Calculations on gaseous SiF3(NH2) (name: aminotrifluorosilane) with binary-encounter-Bethe (BEB) theory on Hartree-Fock orbitals with an ωB97M-V threshold (remark: not checked against measurements) yield a Maxwellian electron-impact ionization rate coefficient at T$_e$ = 2 eV of 4.1e-17 m³/s, a Maxwellian electron-impact ionization rate coefficient at T$_e$ = 3 eV of 4.4e-16 m³/s, a Maxwellian electron-impact ionization rate coefficient at T$_e$ = 5 eV of 4e-15 m³/s and a Maxwellian electron-impact ionization rate coefficient at T$_e$ = 10 eV of 3e-14 m³/s.
Calculations on gaseous GeH3(NiPr2) (name: (diisopropylamino)germane) with binary-encounter-Bethe (BEB) theory on Hartree-Fock orbitals with an ωB97M-V threshold (remark: not checked against measurements) yield a Maxwellian electron-impact ionization rate coefficient at T$_e$ = 2 eV of 6.1e-16 m³/s, a Maxwellian electron-impact ionization rate coefficient at T$_e$ = 3 eV of 4.3e-15 m³/s, a Maxwellian electron-impact ionization rate coefficient at T$_e$ = 5 eV of 2.8e-14 m³/s and a Maxwellian electron-impact ionization rate coefficient at T$_e$ = 10 eV of 1.5e-13 m³/s.
Calculations on gaseous SnMe(CF3) (name: methyl(trifluoromethyl)tin) with binary-encounter-Bethe (BEB) theory on Hartree-Fock orbitals with an ωB97M-V threshold (remark: not checked against measurements) yield a Maxwellian electron-impact ionization rate coefficient at T$_e$ = 2 eV of 3.5e-16 m³/s, a Maxwellian electron-impact ionization rate coefficient at T$_e$ = 3 eV of 2.4e-15 m³/s, a Maxwellian electron-impact ionization rate coefficient at T$_e$ = 5 eV of 1.4e-14 m³/s and a Maxwellian electron-impact ionization rate coefficient at T$_e$ = 10 eV of 6.9e-14 m³/s.
With binary-encounter-Bethe (BEB) theory on Hartree-Fock orbitals with an ωB97M-V threshold, we obtain for gaseous As(OH) (name: hydroxoarsenic) (remark: not checked against measurements) a Maxwellian electron-impact ionization rate coefficient at T$_e$ = 2 eV of 3.2e-16 m³/s, a Maxwellian electron-impact ionization rate coefficient at T$_e$ = 3 eV of 2e-15 m³/s, a Maxwellian electron-impact ionization rate coefficient at T$_e$ = 5 eV of 1e-14 m³/s and a Maxwellian electron-impact ionization rate coefficient at T$_e$ = 10 eV of 4.5e-14 m³/s.
With binary-encounter-Bethe (BEB) theory on Hartree-Fock orbitals with an ωB97M-V threshold, we obtain for gaseous GeH2(CO) (name: carbonyldihydridogermanium) (remark: not checked against measurements) a Maxwellian electron-impact ionization rate coefficient at T$_e$ = 2 eV of 3.9e-16 m³/s, a Maxwellian electron-impact ionization rate coefficient at T$_e$ = 3 eV of 2.5e-15 m³/s, a Maxwellian electron-impact ionization rate coefficient at T$_e$ = 5 eV of 1.3e-14 m³/s and a Maxwellian electron-impact ionization rate coefficient at T$_e$ = 10 eV of 5.8e-14 m³/s.
Calculations on gaseous TeEtF (name: ethylfluorotellurium) with binary-encounter-Bethe (BEB) theory on Hartree-Fock orbitals with an ωB97M-V threshold (remark: not checked against measurements) yield a Maxwellian electron-impact ionization rate coefficient at T$_e$ = 2 eV of 5.6e-16 m³/s, a Maxwellian electron-impact ionization rate coefficient at T$_e$ = 3 eV of 3.4e-15 m³/s, a Maxwellian electron-impact ionization rate coefficient at T$_e$ = 5 eV of 1.8e-14 m³/s and a Maxwellian electron-impact ionization rate coefficient at T$_e$ = 10 eV of 8.1e-14 m³/s.
Calculations on gaseous In(OiPr)2 (name: diisopropoxoindium) with binary-encounter-Bethe (BEB) theory on Hartree-Fock orbitals with an ωB97M-V threshold (remark: not checked against measurements) yield a Maxwellian electron-impact ionization rate coefficient at T$_e$ = 2 eV of 4.8e-16 m³/s, a Maxwellian electron-impact ionization rate coefficient at T$_e$ = 3 eV of 3.7e-15 m³/s, a Maxwellian electron-impact ionization rate coefficient at T$_e$ = 5 eV of 2.5e-14 m³/s and a Maxwellian electron-impact ionization rate coefficient at T$_e$ = 10 eV of 1.4e-13 m³/s.
Calculations on gaseous Hdmap (name: 1-dimethylamino-2-propanol) with binary-encounter-Bethe (BEB) theory on Hartree-Fock orbitals with an ωB97M-V threshold (remark: not checked against measurements) yield a Maxwellian electron-impact ionization rate coefficient at T$_e$ = 2 eV of 3.2e-16 m³/s, a Maxwellian electron-impact ionization rate coefficient at T$_e$ = 3 eV of 2.5e-15 m³/s, a Maxwellian electron-impact ionization rate coefficient at T$_e$ = 5 eV of 1.8e-14 m³/s and a Maxwellian electron-impact ionization rate coefficient at T$_e$ = 10 eV of 1e-13 m³/s.